DFT results

compound	symmetry	theory	result
HfSiC2	P3m1, trigonal	PBEsol on HSE06 bands with spin–orbit coupling	hole mobility perpendicular to the c axis at 300 K 34.40 cm2/V·s; out-of-plane (c-axis) hole mobility at 300 K 17.81 cm2/V·s; ⟨μ_h⟩ in the strained plane (300 K) 34.40 cm2/V·s; hole mobility μ_h normal to the plane of strain at 300 K 17.81 cm2/V·s
ordered Sc0.75Al0.25N	I4/mmm, tetragonal	PBEsol on HSE06 bands with spin–orbit coupling	hole mobility perpendicular to the c axis at 300 K 224.3 cm2/V·s; out-of-plane (c-axis) hole mobility at 300 K 117.1 cm2/V·s; ⟨μ_h⟩ in the strained plane (300 K) 224.3 cm2/V·s; hole mobility μ_h normal to the plane of strain at 300 K 117.1 cm2/V·s
Zn2SSe	P-4m2	PBEsol on HSE06 bands with spin–orbit coupling	hole mobility perpendicular to the c axis at 300 K 77.80 cm2/V·s; out-of-plane (c-axis) hole mobility at 300 K 55.80 cm2/V·s; ⟨μ_h⟩ in the strained plane (300 K) 77.80 cm2/V·s; hole mobility μ_h normal to the plane of strain at 300 K 55.80 cm2/V·s
ordered In0.5Al0.5P	P3m1, trigonal	PBEsol on HSE06 bands with spin–orbit coupling	hole mobility perpendicular to the c axis at 300 K 181.4 cm2/V·s; out-of-plane (c-axis) hole mobility at 300 K 76.41 cm2/V·s; ⟨μ_h⟩ in the strained plane (300 K) 181.4 cm2/V·s; hole mobility μ_h normal to the plane of strain at 300 K 76.41 cm2/V·s
In2AlN3	P-3m1, trigonal	PBEsol on HSE06 bands with spin–orbit coupling	hole mobility perpendicular to the c axis at 300 K 52.30 cm2/V·s; out-of-plane (c-axis) hole mobility at 300 K 108.6 cm2/V·s; longitudinal hole mobility μ_h (along the stress, T = 300 K) 108.6 cm2/V·s; mean hole mobility transverse to the applied stress at 300 K 52.30 cm2/V·s